Calculated properties

1. triclinic SiGe in P1, neutral Ge-site vacancy (V_Ge) (next to 1 Ge and 3 Si), 36-atom cell: HSEsol (remark: doubtful) net spin magnetic moment per cell 2 Bohr magnetons
2. cubic Zn₄SeS₃ in P4̄3m: GGA-PBEsol mass per unit volume 4.532 g/cc, average nearest-neighbor distance 2.341 Å, lattice constant a 5.429 Å, average distance from Se to its 4 nearest neighbors 2.413 Å, average distance from S to its 4 nearest neighbors 2.331 Å